Ga1 N1, O$_{N}$-Li$_{Ga}$ pair, charge +1, spin 1, about C1 symmetry, nucleus: Ga with 4 N at 1.93 to 1.95 Å, 1.95 Å from the atom with the most spin, the 3rd highest in isotropic coupling's size of 3 such by HSE06 (remark: the isotropic part lacks core polarization) -> principal ⁶⁹Ga hyperfine value (smallest in size) -48.9 MHz, principal ⁶⁹Ga hyperfine value (middle in size) -51.4 MHz, principal ⁶⁹Ga hyperfine value (largest in size) -52.3 MHz
beta-Ga$_2$O$_3$ in C2/m, No. 12, S$_{O}$, charge +3, spin 1/2, on the O site with 3 Ga at a mean 1.91 Å, about C1 symmetry, nucleus: Ga with 3 O at 1.78 to 1.81 Å and 1 S at 2.36 Å, 2.36 Å from the atom with the most spin by HSE06 (remark: this charge is never the stable one; the isotropic part lacks core polarization) -> principal ⁶⁹Ga hyperfine value (smallest in size) -25.1 MHz, principal ⁶⁹Ga hyperfine value (middle in size) -25.6 MHz, principal ⁶⁹Ga hyperfine value (largest in size) -27.6 MHz